Computed values

| crystal | space group | method | result |
|---|---|---|---|
| Rb4KPd3F12 | Im-3m, cubic | DFT-r2SCAN | atomic volume 16.8 Å^3/atom |
| Mg3Ni9C2P | P-3m1, trigonal | DFT-r2SCAN | shortest Ni–C bond length 1.84 Å; shortest Ni–P bond length 2.20 Å; shortest Mg–Ni bond length 2.59 Å |
| CoGeS | P21/c, monoclinic | DFT-r2SCAN | mean net atomic charge of Co from Bader analysis 0.19 e; mean net atomic charge of Ge from Bader analysis 0.47 e; mean net atomic charge of S from Bader analysis -0.66 e |
| La2AgSbS5 | Cmc21 | DFT-r2SCAN | me* 0.53 m_0 |
| MnFe4IrSi2 | P-4m2, tetragonal | DFT-r2SCAN | (ρλ)_max (worst transport axis) 16.0 ×10⁻¹⁶ Ω m²; current spin polarization 60 % |
| ZrIrCu2 | I4/mmm, tetragonal | DFT-r2SCAN | reflectance at 450 nm 57 %; reflectance at 550 nm 55 %; reflectance at 633 nm 50 %; reflectance at 650 nm 49 % |
| B2 ZrCu | - | DFT-r2SCAN | average QTAIM atomic volume of Zr 15.8 Å³; average QTAIM atomic volume of Cu 18.9 Å³ |
| KAgCu2Cl4 | I222, orthorhombic | r2SCAN+rVV10 | me* 0.56 m_0 |
| La2MgAu3Sn4 | P-4m2 | DFT-r2SCAN | lightness in the CIE L*a*b* color space 79; a* -1; b* (CIELAB color) 1; colour coordinate C* (CIELAB) 1 |
| Mn3AlO6 | C2/m, monoclinic | DFT-HSE06 | maximum absolute local magnetic moment on Mn (atomic-sphere integration) 4.19 μ_B; maximum absolute local magnetic moment on O (atomic-sphere integration) 0.14 μ_B |
| SrCaNi2 | Amm2, orthorhombic | DFT-r2SCAN | Fermi-level DOS projected onto Sr 4d orbitals (per eV per Sr atom) 0.33; Fermi-level DOS projected onto Ca 3d orbitals (per eV per Ca atom) 0.20; Fermi-level DOS projected onto Ni 3d orbitals (per eV per Ni atom) 0.54 |
| C12H9ClN4O3 | Cc, monoclinic | r2SCAN+rVV10 | N 2p orbital occupancy per atom 3.1; N 2p-band center vs. VBM (occupied states) -5.76 eV; Cl 3p orbital occupancy per atom 5.1; Cl 3p-band center vs. VBM (occupied states) -3.48 eV |
| Ag2PSe5 | P1, triclinic | r2SCAN+rVV10 | C11 70.5 GPa; C12 29.4 GPa; C13 14.2 GPa; C22 59.1 GPa; C23 21.2 GPa; C33 36.9 GPa |
| Fe4Nb2O9 | Cc | r2SCAN+U | conduction-band effective mass at 19° from the normal to the (001) plane 2.3 m_0; electron effective mass at 19° from the a axis 3.9 m_0; electron effective mass me* along the b direction 8.7 m_0 |
| NiSnF4 | P-1, triclinic | r2SCAN+U | splitting between the top valence band and the next same-spin band 0.02 eV |
| praseodymium bismuthide | P4/mmm, tetragonal | r2SCAN+rVV10 | mean net atomic charge of Pr from Bader analysis 1.22 e; mean net atomic charge of Bi from Bader analysis -1.22 e |
| LaZnGaAl2 | I-4m2, tetragonal | DFT-r2SCAN | mean net atomic charge of La from Bader analysis 1.41 e; mean net atomic charge of Zn from Bader analysis -0.95 e; mean net atomic charge of Ga from Bader analysis -1.37 e; mean net atomic charge of Al from Bader analysis 0.45 e |
| Sc6Ni2Cu | Immm, orthorhombic | DFT-r2SCAN | density of states at the Fermi level 1.11 per eV per atom |
| BaY3F11 | Pmma, orthorhombic | r2SCAN shifted to the HSE06 gap | threshold energy for direct absorption of 1 per micrometer 8.10 eV; calculated E_onset − Eg 0.36 eV; threshold energy for direct absorption of 10 per micrometer 9.53 eV; α_dir(589 nm) 0.00 per μm; theoretical maximum power conversion efficiency of a 0.5 μm thick solar cell from direct absorption 0.0 % |
| Rb2RhCl6 | Fm-3m, cubic | r2SCAN+rVV10 | atomic volume 25.7 Å^3/atom |
| PtCrHfO6 | P42nm | DFT-r2SCAN | magnitude of e²qQ/h at the Hf site 1119 MHz; Hf NQR frequency ν_NQR (highest line) 233 MHz |
| Ag4Zn15Al | P4/mmm, tetragonal | DFT-r2SCAN | lightness in the CIE L*a*b* color space 94; a* 0.00; b* (CIELAB color) 5; colour coordinate C* (CIELAB) 5 |
| perovskite rubidium copper trifluoride | I4/mcm, tetragonal | DFT-HSE06 | maximum absolute local magnetic moment on Cu (atomic-sphere integration) 0.81 μ_B |
| ScRhAl | Pnma, orthorhombic | DFT-r2SCAN | shortest Rh–Al bond length 2.51 Å; shortest Sc–Rh bond length 2.68 Å |